DFT results

Formula & System & Theory & Remark & Result \\
\hline
a free-standing (100) film of 2 cation layers cut from polar orthorhombic (Pca21) Hf0.5Zr0.5O2 & polar axis c, Hf and Zr in alternate planes, with 2 H2O taken up on each face per 26 Å² cell & LDA on r2SCAN+rVV10 geometries & the same calculation in r2SCAN+rVV10 missed its lab check; rough, as the bare film leaves this phase & binding energy per adsorbed H2O relative to the pristine film (negative for favorable binding) -1.671 eV \\
a free-standing (001) film of 3 cation layers cut from polar orthorhombic (Pca21) ZrO2 & polar axis c, with 2 H2O taken up on each face and 1 × (H⁺ taken off on the positive face and H⁺ added on the negative face) per 27 Å² cell & r2SCAN on r2SCAN+rVV10 geometries & not checked against measurements; rough, as the bare film leaves this phase & ΔE_ads per cell for H2O on the clean film (negative for exothermic adsorption) -5.470 eV \\
vacuum-separated HfO2 (100) slab containing 8 cation planes and constructed from the tetragonal structure (space group P42/nmc) & reference cell for hkl: 3.6 × 3.6 × 5.2 Å, O → NH substitutions per face: 1 per 37 Å² & HSE06 on r2SCAN+rVV10 geometries & not checked against measurements; the film left that phase as it relaxed, and what it became depends on the search; rough, as the bare film leaves this phase & total-energy change per substitution of NH for O on the bare film, with uptake of NH3 and release of H2O (negative when energetically favoured) 1.135 eV \\